DFT results

We ran rev-vdW-DF2 on layer of H adatoms on the (110) surface of CoSi2 with mixed Co-Si termination (1.21 nm² of surface per periodic cell) (remark: not checked against measurements; the surface itself rearranges; at best metastable in rev-vdW-DF2) and found that its E_form per adsorbate (mean, 23.9 nm⁻², H2(g) reference) is 0.00 eV.
We ran r2SCAN+rVV10//rev-vdW-DF2 on CH adlayer on Si-terminated Mo5Si3(110) (1.01 nm² of surface per periodic cell) (remark: not checked against measurements; the surface itself rearranges) and found that its average formation energy per adsorbate with respect to CH4 and H2 gases, 13.9 adsorbates/nm² is 1.87 eV and its average formation energy per adsorbate with respect to CH4 and H2 gases, 14.9 adsorbates/nm² is 1.93 eV.
When OH overlayer on Mo(321) (1.11 nm² of surface per periodic cell) is calculated with rev-vdW-DF2 (remark: at best metastable in rev-vdW-DF2), the average formation energy per adsorbate with respect to H2O and H2 gases, 16.2 adsorbates/nm² is -1.25 eV.
When F adlayer on the Si-terminated NbSi2(10-12) surface (1.53 nm² of surface per periodic cell) is calculated with RPBE//rev-vdW-DF2 (remark: not checked against measurements), the E_form per adsorbate (mean, 0.7 nm⁻², F2(g) reference) is -3.65 eV and the E_form per adsorbate (mean, 2.0 nm⁻², F2(g) reference) is -3.67 eV.